First-principles data

interstitial H in non-crystalline InGaZnO$_{4}$ (total charge -1, r(H–Zn)₁ = 1.72 Å, r(H–Zn)₂ = 1.82 Å, r(H···O) = 2.49 Å to the nearest O) was studied in r²SCAN (remark: a learned potential made the glass; this method's wavenumbers just missed their lab check), where its maximum harmonic vibrational wavenumber of H equals 1237 cm⁻¹ and its net charge on H by Bader partitioning equals -0.45 e.

Within r2SCAN+rVV10, Ce-alloyed polar Pca2₁ ZrO$_{2}$ with Ce on 6.25% of cation sites ((001) layer strained biaxially by 0%, random alloy modelled by a single Zr$_{30}$Ce$_{2}$O$_{64}$ SQS, no domain walls, long axis as 1 and polarization direction as 3, fluorite taken as the nonpolar reference) (remark: not checked against measurements) is found to have a clamped-film piezoelectric coefficient d$_{33}$,f along the film normal of -4.84 pm/V.

Within PBEsol, Sn at the Ga position in GaN (defect charge of +1) is found to have an interatomic separation r(Sn-N) for the 3 N atoms closest to Sn of 2.04 angstrom, a Sn–N bond-stretching stiffness for each of the 3 N atoms closest to Sn of 12.4 eV/Å², a 4th shortest Sn–N interatomic distance of 2.05 angstrom and a bond-stretching force constant k between Sn and its 4th closest N atom of 11.5 eV/Å².

the gas-phase dissociative ionization e⁻ + IMe → C5H7N2 (SMILES [CH2]n1[c-][n+](C)cc1) + H⁺ + 2 e⁻ (parent molecule: 1,3-dimethylimidazol-2-ylidene) was studied in B2GP-PLYP-D3(BJ)//ωB97X-D3(BJ) (remark: this method's mean absolute error is over its lab check's limit), where its thermochemical reaction threshold ΔE(0 K) equals 17.55 eV.

A surface Mo atom (bonded to 10 Mo, and to 3 C of the adsorbate; 0.2 Å above the adsorbate-free surface's top heavy atom) beside intact adsorbed hexafluorobutadiene on bare Mo(110) (coverage 0.89 per nm²) was studied in r2SCAN on r2SCAN+rVV10 geometries (remark: at best metastable, as a reacted form is lower), where its Q$_{Bader}$ of Mo (ground state) equals 0.40 e and its net Bader charge of the core-ionized molybdenum atom, core-hole charge included equals -0.07 e.

Within CCSD(T)//PBE0-D3(BJ), the gas-phase reaction GeCl2(OH2) → GeCl2 + H2O (remark: not checked against measurements) is found to have a ΔH$_{diss}$(298 K) of the bond of 47.6 kJ/mol.

GaMe3 adsorbed on Si0.5Ge0.5(100)-(2×1), with one H on each dimer atom (0.82 intact molecules per nm²) was studied in r2SCAN+rVV10 (remark: one random arrangement of the alloy; at best metastable, as a reacted form is lower in r2SCAN+rVV10), where its adsorption-induced deformation energy of the surface equals 0.02 eV, its E$_{def}$(adsorbate) equals 0.03 eV, its interaction term of the adsorption energy, with adsorbate and surface in their deformed geometries equals -0.55 eV and its nonlocal dispersion component of E$_{ads}$ equals -0.31 eV.

the gas-phase dissociative electron attachment e⁻ + SeH(SiMe3) → SeH⁻ + SiMe3 was studied in PBE0-D3(BJ)//ωB97X-D3(BJ) (remark: not checked against measurements), where its thermochemical reaction threshold ΔE(0 K) equals 1.39 eV.

The F-O pair (F off-centre on a vacant Al site and interstitial O) in Al [Fm$\bar{3}$m] (108-atom host supercell, solutes separated by 2.67 Å, no host atom adjacent to both, 3 aluminum atoms around F and 3 around O) was studied in RPBE on rescaled r2SCAN geometries (remark: not checked against measurements; takes r2SCAN's k-mesh correction, which is too large for this functional; may include binding to the vacancy beside F; the interaction reaches far, so further shells and periodic images may matter), where its E$_{bind}$ (> 0 attractive, < 0 repulsive) equals 0.284 eV.

the vapor-phase elimination of atomic Cl from HfCl$_{2}$(NH$_{2}$)$_{2}$ to give HfCl(NH$_{2}$)$_{2}$ was studied in PBE0-D3(BJ)//ωB97X-D3(BJ) (remark: not checked against measurements), where its BDE(0 K) equals 5.31 eV.

Within r2SCAN+rVV10, Sr-doped tetragonal (P42/nmc) Hf$_{0.5}$Zr$_{0.5}$O$_{2}$ with Sr on 3.12% of cation sites and compensating vacancies on 1.56% of O sites (epitaxially strained to the (111) plane of the polar phase at +2% biaxial strain, in its own lowest-energy orientation, single Zr$_{16}$Hf$_{15}$SrO$_{63}$ SQS) (remark: not checked against measurements; the tetragonal cell is distorted, and is tetragonal only on average) is found to have a mean high-frequency relative permittivity of 4.84.

Within RPBE, AsH$_{3}$(ads) on bare cubic-phase TaN(100), distorted (0.65 intact molecules per nm²) (remark: the same calculation in r2SCAN+rVV10 missed its lab check; the thin slab distorts; the surface is metastable, as it has a lower form; at best metastable, as a reacted form is lower in r2SCAN+rVV10) is found to have an adsorption energy, negative when adsorption is favourable of -0.16 eV.

Within PBE0-D3(BJ)/SMD//B3LYP-D4 with no outer waters, the aqueous conversion of [In(C2H6O2)(H2O)5]³⁺ (octahedral, singlet, ligand bound by 1 alcohol OH, protonated at alcohol O and coordinated alcohol O) to [In(C2H6O2)(H2O)6]³⁺ (capped trigonal prismatic, singlet, ligand bound by 1 alcohol OH, protonated at alcohol O and coordinated alcohol O) (balanced by liquid water; ligand, in any protonation state: ethylene glycol) (remark: not checked against measurements) is found to have a ΔG° at 25 °C of 17.0 kJ/mol.

Within RPBE//rev-vdW-DF2, cleavage of hydrogen from surface-bound CH$_{3}$, with CH$_{2}$ and H both staying adsorbed, on θ-CuAl$_{2}$(001) terminated by aluminum is found to have a forward activation barrier from the adsorbed reactant of 1.64 eV.

gaseous B(SiH3) (name: (silyl)boron) was studied in binary-encounter-Bethe (BEB) theory on Hartree-Fock orbitals with an ωB97M-V threshold (remark: not checked against measurements; a structure keeps a stray imaginary mode), where its electron-impact ionization rate constant (Maxwellian EEDF, T$_{e}$ = 2 eV) equals 4.6e-16 m³/s, its electron-impact ionization rate constant (Maxwellian EEDF, T$_{e}$ = 3 eV) equals 2.8e-15 m³/s, its electron-impact ionization rate constant (Maxwellian EEDF, T$_{e}$ = 5 eV) equals 1.4e-14 m³/s and its electron-impact ionization rate constant (Maxwellian EEDF, T$_{e}$ = 10 eV) equals 6.1e-14 m³/s.

The intrinsic stacking fault on (111) in ZnSe [F$\bar{4}$3m] (in-plane biaxial strain of −2% (negative = compressive)) was studied in HSE06 on r2SCAN geometries, where its change in electron potential energy across the fault in the direction of the cation face equals 0.003 eV.